{"compound": "ZnInGa4", "space_group": "C2/m", "method": "r²SCAN", "C_abs/V of a small sphere in water (400–700 nm) [μm²/μm³]": 4.6, "C_abs/V of a small sphere in water (700–1350 nm) [μm²/μm³]": 1.3}
{"compound": "RbBrF2", "space_group": "R-3m", "method": "r²SCAN", "E above hull [meV atom⁻¹]": 0.0, "cohesive energy [eV atom⁻¹]": 2.83, "theoretical density [g/cm3]": 3.13}
{"compound": "C12H16Cu3N16O2", "space_group": "C2/m", "method": "r2SCAN+rVV10", "mh* (∥ a) [m_0]": 14, "hole effective mass along [010] [m_0]": 43}
{"compound": "VWSi4", "space_group": "C2/m", "method": "r²SCAN", "shear modulus μ [GPa]": 174, "elastic modulus (E) [GPa]": 410, "Poisson's ratio (μ)": 0.17, "theoretical density [g/cm3]": 7.39, "bulk modulus B [GPa]": 208, "Ranganathan–Ostoja-Starzewski anisotropy index": 0.81}